Calculated properties

Sr3Ca3Al4Te2O18 [P321] by HSE06 → computed bandgap energy 3.8 eV
CoInTeO5 [P-1] by r²SCAN+U+rVV10 → largest atom-resolved magnetic moment 2.57 Bohr magnetons, magnetisation μ0M 0.00 T, min(E_non-FM) − EFM -19 meV per magnetic atom
YMoSe3 [R32] by r²SCAN+rVV10 → net magnetic moment μ 0.0 Bohr magnetons per atom
KBa5Ni6O18 [P-62m] by r²SCAN → enthalpy of formation -1.8 eV atom⁻¹
Ca2GaSnN3 [C2/m] by r²SCAN → V/N 15 Å³/atom
SrOs2O6 [R32] by r²SCAN → V/N 13 Å³/atom
Mg2Fe3SbO9 [P63/mcm], (0001) surface by r²SCAN+U → γ_surf 1.3 J/m²
Fe5AlB2 [I4/mcm] by r²SCAN → K0 172 GPa